First-principles data

α-AgGaO2 [R-3m], +0.8% uniaxial strain along [0001]
functional: TASK
electron band mass: 0.37 m_0

ScGaInBN4 [Pm, monoclinic]
functional: AK13
electron band mass: 0.27 m_0

Sr4MgZnSb4 [Cm, monoclinic], +1.5% biaxial strain in the (001) plane
functional: PBEsol
electron band mass: 0.29 m_0

LiScPb2O6 [R3]
functional: LDA
electron band mass: 0.41 m_0

Cd3Be2S5 [Imm2, orthorhombic]
functional: PBEsol+D3(BJ)
electron band mass: 0.20 m_0

ScBiGa2O6 [P-3, trigonal]
functional: mBEEF
electron band mass: 0.99 m_0

K3AsP2 [C2/c, monoclinic], +0.8% uniaxial strain along [100]
functional: LDA
electron band mass: 0.90 m_0

C28H12F4N4O2S2 [P-1, triclinic], at 2 GPa
functional: rVV10
remark: doubtful: the cell isn't fully relaxed
electron band mass: 1.43 m_0

C30H12O4 [P-1, triclinic], at 2 GPa
functional: r²SCAN+rVV10
remark: doubtful
electron band mass: 2.32 m_0

C10H6Se2 [P-1, triclinic], at 1 GPa
functional: rVV10
electron band mass: 1.20 m_0

SnGe2SiO8 [Cmmm, orthorhombic], -1.6% uniaxial strain along [010]
functional: mBJ
electron band mass: 0.32 m_0

Ba3Ti2O7 [Imm2, orthorhombic], -1% biaxial strain in the (010) plane
functional: LDA+U
electron band mass: 0.74 m_0